First-principles data

BaMg2PbSn in P4/nmm was studied in DFT-r2SCAN, where its resistivity at 300 K equals 25.5 μΩ cm.